Simulation summary

We ran PBEsol ΔSCF on r²SCAN+rVV10 geometries on a W atom (in F4W; bonded to 4 F, and to 3 O of the surface) of the adsorbed product of the step O-H* + O-WF5* → (O)2WF4* + HF (earlier: WF6 binds at O-H and loses F as HF) on (0001)-oriented α-Al2O3 with its surface hydroxylated to 15.3 bridging OH per nm² (coverage 0.73 per nm²) (remark: its lab check passed, but had no case like this; its calibration, in a metal, may not carry over; the product may have lower forms; less sure, as electrons probably drifted into a level that the hole pulls down; functionals disagree widely; less sure for a transition metal in a compound) and found that its core-level W 4f7/2 binding energy (from the vacuum level of the adsorbate-free surface, calibrated to one measured line) is 40.15 eV.
We ran r²SCAN ΔSCF on r²SCAN+rVV10 geometries on a surface W atom (bonded to 10 W, and to Hf of the adsorbate; level with the adsorbate-free surface's top heavy atom; one of 2 alike) beside intact adsorbed HfCp(NMe2)3 on clean W(110) surface (coverage 0.88 per nm²) (remark: its lab check passed, but had no case like this; partly dissociated, with a bond stretched by over 18%) and found that its core-level W 4f7/2 binding energy (from the Fermi level, calibrated to one measured line) is 30.88 eV, its core-level W 4f7/2 binding-energy shift (relative to the substrate's own line) is -0.51 eV, its initial-state part of the W 4f7/2 shift (relative to the substrate's own line) is -0.38 eV and its final-state (screening) part of the W 4f7/2 shift (relative to the substrate's own line) is -0.13 eV.